Q: What does DFT (PBE) give for a 2D sheet of SrO?
A: The electron affinity χ is 1.3 eV.

Task: estimate the DFT (PBE) result for AgCu4Cl5 (Immm).
Answer: E_f -0.3 eV per atom

Q: What does DFT (r2SCAN) give for SnHf3O8 (P-4m2) (remark: doubtful: it includes the strain energy of another functional's geometry)?
A: The E_f is -3.3 eV per atom.

Q: What does PET-OMat-S (machine-learned potential) give for NbVO4 (P-4m2)?
A: The lowest optical phonon frequency at Γ (imaginary shown as negative) is -67.79 cm^-1.

Task: estimate the mBJ result for SnHfO4 (P-4m2) (constrained to the HfTiO4 lattice).
Answer: theoretical E_gap 3.8 eV

Q: What does GFN1-xTB (tight binding) give for GeSi7 (Amm2) (remark: without LO-TO splitting)?
A: The highest optical phonon frequency at Γ is 442 cm^-1.

Q: What does MACE-MPA-0 (machine-learned potential) give for Ti2NbO6 (C222)?
A: The compression modulus is 67 GPa.

Task: estimate the DFT (PBEsol) result for ZrSn2N4 (R3m).
Answer: ρ_calc 6.841 g cm⁻³, mean nearest-neighbour distance 2.112 Å, cell length a 6.421 Å, unit-cell parameter c 15.69 Å and Sn-site bond distance averaged over the first neighbor shell 2.182 Å

Task: estimate the DFT (PBE) result for YAl2GaN4 (Cmmm) (+1.5% biaxial strain in the (010) plane).
Answer: average volume per atom 11 Å3/atom

Q: What does rev-vdW-DF2 give for SnGeSi8 (R3m)?
A: The E_f is 0.1 eV per atom.

Task: estimate the PBE+D3(BJ) result for InSbCl3I3 (P3).
Answer: theoretical smallest direct gap 2.031 eV

Q: What does DFT (PBEsol) give for InGaN2 (P4/mmm)?
A: The compression modulus is 189 GPa.